First-principles data

InGaZnO4 in the amorphous state, Ga atom (bonded to 4 O; 3.49 Å from the defect) at an O vacancy holding one H (charge +1; as H on metal; the missing O was bonded to 1 In, 1 Ga and 1 Zn; nearest metals Ga at 1.8 Å, Zn at 2.1 Å, In at 2.4 Å, Zn at 3.0 Å and Ga at 3.5 Å) / LAK on r2SCAN geometries (remark: such values missed their lab check; a learned potential made the glass; includes a lasting rearrangement of the glass) / gallium-71 quadrupolar coupling C_Q: -14.7 MHz